formula  case  functional  remark  average absolute value of e²qQ/h (C_Q) for ⁷¹Ga at 6 such sites occupied by gallium [MHz]  lowest absolute value of e²qQ/h (C_Q) for ⁷¹Ga among 6 such sites occupied by gallium [MHz]  upper end of the range of unsigned ⁷¹Ga quadrupole couplings C_Q at 6 such gallium sites [MHz]  1σ scatter in the magnitude of C_Q(⁷¹Ga) over 6 sites occupied by Ga [MHz]
amorphous InGaZnO₄ quenched at 3 K/ps  metal atom (of those within 4 Å) whose 1s level changes most at an O vacancy (charge +2)  LAK on r2SCAN geometries  such values missed their lab check; a learned potential made the glass; some sites aren't minima in HSE06; some sites include a lasting rearrangement of the glass  36.1  10.5  65.8  23.5